Calculated properties

vdW-DF2 run on CdPbAs2 (space group P-4m2, #115) finished: elastic Debye temperature = 155.5 K
DFT (LDA) run on Si2Te3S (space group Cm, #8) (remark: doubtful: the cell and its end members may not have kept one structure) finished: energy of mixing from SiS2 and SiTe2 in the Ibam structure = 25.16 meV/atom
MS-PBEl run on zinc tin arsenide (ZnSnAs2) (space group R3m, #160) finished: density of states within about 0.2 eV of the Fermi level = 0.054 states/eV per atom
DFT-r2SCAN run on NiAs-type SnCu finished: lattice constant a = 4.138 Å, lattice constant c = 5.013 Å, density = 8.141 g/cm³, mean distance to the nearest neighbour = 2.602 Å, shortest distance from Sn to its first shell of neighbours = 2.698 Å, longest distance from Sn to its first shell of neighbours = 2.698 Å [lab value: a = 4.198, c = 5.096 Å (NiAs type, 298 K)]
DFT-PBEsol run on Cu3PSe4 (space group P-43m), +1% biaxial strain in the (001) plane, other dimensions held (remark: without LO-TO splitting) finished: highest zone-center phonon frequency = 299 cm⁻¹
AM05 run on SrPt3Cu2 (space group P6/mmm, #191) finished: volume = 17.1 Å³ per atom
rVV10 run on AsF4 (space group P1, #1), at 3 GPa finished: longest distance from As to its first shell of neighbours = 2.036 Å, change in volume = -13.20 %
DFT-PBEsol run on Sc2O2Se (space group P-3m1, #164) finished: elastic constant C13 = 88.79 GPa, elastic constant C33 = 239.0 GPa, elastic constant C44 = 89.98 GPa, Poisson's ratio (Hill average) = 0.269, longitudinal speed of sound in a polycrystal = 7.055 km/s, transverse speed of sound in a polycrystal = 3.967 km/s